First-principles data

rutile germanium dioxide (space group P4_2/mnm), fluorine at the oxygen position | r²SCAN | Bader charge of the F atom in charge state +1: -0.77 e
interstitial B atom beneath the TaSi2(10-12) surface with Si termination, 1.0 B atoms/nm², most stable site up to 2.15 Å deep | rev-vdW-DF2 | maximum host-atom displacement Δr_max: 0.54 Å | energy cost of distorting the host lattice: 1.02 eV
F* + SiH4* → HF* + SiH3* on Si-terminated NbSi2(10-12) | optB88-vdW//rev-vdW-DF2 (remark: not checked against measurements) | reaction energy with each species adsorbed separately: 0.94 eV
wurtzite AlN (space group P63mc), O on N's site next to interstitial H, in its lowest form at each charge | DD-r²SCAN (remark: the pair may not be bound; not checked against measurements) | relaxation volume (charge state +2, electron reservoir at the VBM): 4.8 Å3 | Ω_rel for q = +2 with EF at the conduction-band minimum: 18.9 Å3 | linear strain dependence of the formation energy under in-plane biaxial tension on (001), defect charge +2, Fermi level pinned at the valence band edge: 99 meV/% | strain sensitivity of the defect formation energy under [100] uniaxial tensile stress, signed minimum over orientations (q = +2, Fermi level at VBM): 28 meV/% | formation energy change per unit tensile strain under [100] uniaxial stress, highest value over orientations, q = +2, EF at the valence band maximum: 39 meV/%
perovskite compound SrHfO3, (111) film at 0% biaxial strain, space group Pnma, pseudocubic axes a ≤ b ≤ c | r²SCAN+rVV10 (remark: not checked against measurements) | unit-cell edge length a: 4.070 Å | lattice parameter b: 4.080 Å | lattice constant c: 4.080 Å | formula-unit volume: 67.75 Å3 | average cation–anion–cation bond angle between linked octahedra: 157.5 ° | maximum deviation of the cell angles from 90°: 0.1 °
decomposition of adsorbed Ta(CH3)(NH)Cl2 to adsorbed Ta(CH3)NCl2 and adsorbed H on the nitrogen-terminated (10-11) face of ε-TaN | optB88-vdW//rev-vdW-DF2 (remark: the same calculation in rev-vdW-DF2 missed its lab check; the barrier may be far too high, as the path may not begin at the reactant's lowest pose) | ETS − EIS, with the adsorbed reactant as initial state: 1.08 eV
Rh(CH2CHCH2)2* -> Rh(CH2CHCH2)(CH2CHCH)* + H* on RhSi(011) with the MnP structure, Si-terminated, in the b < a < c setting | harmonic transition-state theory on rev-vdW-DF2 (remark: this method missed its lab check on barriers) | log₁₀ of the forward rate constant kf (s⁻¹) at 200 °C: 6.2 | log₁₀ of the forward rate constant kf (s⁻¹) at 300 °C: 7.3 | log₁₀ of the forward rate constant kf (s⁻¹) at 400 °C: 8.1 | base-10 logarithm of the per-site reverse rate constant in s⁻¹ at 300 °C and unit coverages: 5.6
aqueous conversion of [Fe(OH)(H2O)5]⁺ (octahedral, quintet) to [Fe(OH)(H2O)4]⁺ (trigonal bipyramidal, quintet), balanced by liquid water | PBE0-D3(BJ)/SMD//B3LYP-D4 with no outer waters (remark: not checked against measurements) | standard free energy change ΔG° at 25 °C: -0.5 kJ/mol
quartz (silica) (space group P3_221), complex formed by arsenic at the silicon position and nitrogen at the oxygen position, in its lowest form at each charge | r²SCAN (remark: not checked against measurements) | relaxation volume (charge state +1, electron reservoir at the VBM): -3.3 Å3 | Ω_rel for q = +1 with EF at the conduction-band minimum: 11.6 Å3
ZrF4 (β polymorph), (100) surface, reaction ZrBr4* → Zr vacancy + ZrBr4(g) at a top Zr atom (originally bonded to 6 F), 1.54 nm² cell | r²SCAN+rVV10 (remark: not checked against measurements; a state may be metastable) | E_des of the etch product: 1.95 eV
Ni on free-standing pristine graphene under +6% biaxial strain (tensile), where it lands | r²SCAN+rVV10 (remark: this method missed its lab check) | out-of-plane distance from the centre plane of the sheet: 1.40 Å
otherwise H-covered Si(001)-2×1, reaction SiH2Cl2(g) → SiHCl2* + H* (dissociative adsorption) at the two atoms of one dimer (bare Si and bare Si), 2.36 nm² cell | transition-state theory on HSE06-D3(BJ)//r²SCAN+rVV10 (remark: r2SCAN+rVV10 missed its lab check on barriers) | log10(rate/s⁻¹) per free site from the gas at 1 Torr, 400 °C: 3.7 | log10(rate/s⁻¹) per free site from the gas at 1 Torr, 600 °C: 3.2 | log10(rate/s⁻¹) per free site from the gas at 1 Torr, 800 °C: 2.9 | log10(rate/s⁻¹) per free site from the gas at 1 Torr, 1000 °C: 2.8 | log k (base 10, s⁻¹) referenced to the adsorbed state, T = 400 °C: 11.4 | log k (base 10, s⁻¹) referenced to the adsorbed state, T = 600 °C: 11.6
an O vacancy near the interface of amorphous Al2O3 on amorphous InGaZn4O7, 0.1 Å into the amorphous Al2O3 from interface 1 | HISS (remark: one site in one model; a metastable level in HSE06; the same calculation in HSE06 missed its lab check) | defect level (+1/0) above EV of a-InGaZn4O7: 2.85 eV
process H3PO4 + SiH3(OSiH3) → P(O)(OH)2(OSiH3) + SiH3(OH) in the aqueous phase, undissociated molecules at 1 mol/L in pure water, no explicit solvent | PBE0-D3(BJ)/SMD//B3LYP-D4 (remark: checked against only a few measurements) | reaction free energy at 25 °C: 8.9 kJ/mol
gas-phase dissociative ionization e⁻ + B(OEt)2 → B(OEt)⁺ + OEt + 2 e⁻ | r²SCAN-D4//ωB97X-D3(BJ) (remark: not checked against measurements; a structure keeps a stray imaginary mode) | minimum energy thermochemically required for the reaction at 0 K: 12.18 eV
pristine Co(0001), ordered monolayer of the amine C6H7N (R-NH2 → RNH2*, R = phenyl), 4.76 molecules per nm², 2 per cell | rev-vdW-DF2 (remark: not checked against measurements) | reaction energy per molecule relative to the uncoated surface and gas-phase molecules (negative = favorable): -0.77 eV | monolayer formation energy per unit area from the uncoated surface and the gas (negative if favourable): -3.7 eV/nm² | substrate work function before coating: 5.23 eV
gas-phase dissociative ionization e⁻ + GeMe2(NH2)2 → GeMe2(NH2)⁺ + NH2 + 2 e⁻ | CCSD(T)//ωB97X-D3(BJ) (remark: not checked against measurements) | minimum energy thermochemically required for the reaction at 0 K: 9.75 eV
Mo (space group Im-3m), interstitial C, in the lowest form on its migration path | RPBE (remark: the same calculation in PBEsol missed its lab check) | lowest principal value of the force dipole tensor (positive when it dilates the crystal): 7.7 eV | middle principal value of the elastic dipole tensor Pij (positive = expands the crystal): 7.7 eV | largest principal value of the elastic dipole tensor (positive for lattice expansion): 24.8 eV
Si3Ge (space group P-4m2) with 4.17% of the Si atoms replaced by N (1.5×10²¹ cm⁻³), ordered alloy, periodic array of neutral dopants, site beside 4 Si, at the undoped r2SCAN lattice, site symmetry m, no spin-orbit coupling | TASK on r²SCAN geometries (remark: not checked against measurements; another form is close in energy, and other methods may prefer it) | valence-band shift ΔEv relative to the undoped crystal, aligned at the host cores: -0.080 eV | unfolded weight at the valence band edge Ev: 80 % | N-projected weight of the valence-band edge: 3.2 % | exchange splitting of the valence band maximum (minority minus majority spin): -0.052 eV | CBM shift upon doping, with host-core alignment: 0.022 eV | fraction of spectral weight preserved at the conduction band edge: 93 %
the Si adatom on Ni/Si-terminated L12 Ni3Si(110), ideal cut, lowest-energy termination | PBEsol (remark: not checked against measurements) | effective formation energy, measured from the perfectly stoichiometric bulk crystal at 300 °C: 1.11 eV
amorphous In-Ga-Zn oxide (In:Ga:Zn = 4:1:1), Zn atom (bonded to 4 O; 2.71 Å from the defect) at an O vacancy holding two H (charge +2; as one H on metal and a hydroxyl; the missing O was bonded to 3 In and 1 Ga; nearest metals In at 2.2 Å, In at 2.2 Å, In at 2.3 Å, Ga at 2.4 Å and In at 3.1 Å) | r²SCAN (remark: such values missed their lab check; a learned potential made the glass) | ⁶⁷Zn quadrupolar coupling constant C_Q: 15.6 MHz | asymmetry parameter η of the electric field gradient tensor: 0.65
neutral F atom interacting with a neutral Cd atom in vacuum, lowest electronic state found, relative to the separate atoms | scalar-relativistic MP2 (remark: not checked against measurements) | interaction energy at a separation of 1.8 Å: -2.226 eV
the aqueous cleavage of the In-N bond of InCl2(H2O)-NH2 (a cluster model of InN) by water, 3 further explicit waters, in pure water, hydrolysis | ωB97M-V/SMD//B3LYP-D4 (remark: this method missed its lab check; the metal has fewer neighbors than in many solids, so may react far more easily than its film; the metal may hold too few waters; ωB97M-V's barriers on metals are below measured ones) | Δ‡G at 25 °C (greatest increase from the reactants or any preceding local minimum): 52.8 kJ/mol | log₁₀(k_TST/s⁻¹) per bond (pure H₂O, 25 °C): 3.5
substrate-free 1L 2H-WSe2 with one Co adatom | rev-vdW-DF2 (remark: not checked against measurements) | binding energy of the free neutral atom to the sheet (positive if bound): 2.08 eV
self-localized holes in the peroxide configuration (q = +2) in an amorphous In-Zn-O network with 1 In to every 3 Zn, on atoms within a few Å of an O site at the top of the valence band, originally bonded to Zn at 1.98 Å, Zn at 1.98 Å, In at 2.07 Å, Zn at 2.14 Å | HISS (remark: a learned potential made the glass; not checked against measurements, and a related check on crystals missed; a single hole may be bound too weakly; one site in one model) | effective correlation energy U: -1.25 eV
bulk NiCl2 (space group R-3m), etch reaction NiCl2(s) + 2 C2H6(g) → Ni(C2H5)2(g) + 2 HCl(g) | r²SCAN+rVV10 | overall ΔE per removed atom: 5.59 eV
titanium trialuminide (space group I4/mmm), bound Cl–vacancy pair, with the vacancy on the Al site,, the lowest of the inequivalent Al sites, Cl next to 4 Ti and 8 Al | r²SCAN | Cl LVM energy (lowest of 3 modes, fixed host): 26 meV | intermediate ħω of the three localized Cl modes in a rigid host lattice: 26 meV | vibrational quantum hν of Cl in a rigid host (stiffest of three modes): 26 meV
AlF2I adsorbed on Al/Rh-terminated RhAl(110) | RPBE//rev-vdW-DF2 (remark: the same calculation in rev-vdW-DF2 missed its lab check on binding energies; a pose with a barely broken bond is lower; some starts fell apart, so it may be short-lived) | harmonic Gibbs free energy of adsorption at 10 Pa and 200 °C: 0.13 eV | harmonic Gibbs free energy of adsorption at 10 Pa and 300 °C: 0.40 eV | harmonic Gibbs free energy of adsorption at 10 Pa and 400 °C: 0.68 eV
InGaZnO4 (amorphous, low density, 4.75 g/cm³), O atom (neighbours Ga at 1.79 Å (which has 3 O), Zn at 1.92 Å (4 O), In at 2.15 Å (5 O); 2.66 Å from the defect) at an O vacancy (charge +1; the missing O was bonded to 1 In and 2 Ga; nearest metals Ga at 1.9 Å, In at 2.2 Å, Ga at 2.6 Å, Zn at 3.2 Å and Zn at 3.3 Å) | r²SCAN (remark: not checked against measurements; a learned potential made the glass; this form is never the stable one in HSE06) | isotropic ¹⁷O hyperfine constant a_iso: -55.4 MHz | ¹⁷O hyperfine coupling Axx (smallest-magnitude principal value): -43.7 MHz | intermediate-magnitude principal component of the oxygen-17 hyperfine interaction: -44.0 MHz | ¹⁷O HFC tensor principal value of greatest magnitude: -78.6 MHz
ZrO2:Ta,N (P21/c monoclinic) with 12.5% cation-site Ta and 6.25% anion-site N, stress-free, one quasi-random Zr28Ta4O60N4 cell | HSE06 (remark: not checked against measurements) | orientationally averaged ε∞: 4.80
Ru(0001), with a full layer of H in fcc hollows, band of the in-plane vibration of H bonded to three Ru (the lower in wavenumber of 2 such; 26 modes per cell), 1.0 nm² cell | r²SCAN+rVV10 (remark: such values missed their lab check in r2SCAN+rVV10) | intensity-weighted centroid of the harmonic frequencies: 892 cm^-1 | ν̃_harm with H replaced by ²H: 631 cm^-1
amorphous In-Ga oxide (In:Ga = 1:1), O atom (bonded to 2 Ga; 3.60 Å from the defect) at an O vacancy holding one H (charge +1; as H on metal; the missing O was bonded to 3 In; nearest metals In at 2.0 Å, In at 2.1 Å, In at 2.5 Å, Ga at 3.2 Å and In at 3.5 Å) | r²SCAN (remark: such values missed their lab check; a learned potential made the glass) | ¹⁷O quadrupolar coupling constant C_Q: -5.32 MHz | asymmetry parameter η of the electric field gradient tensor: 0.85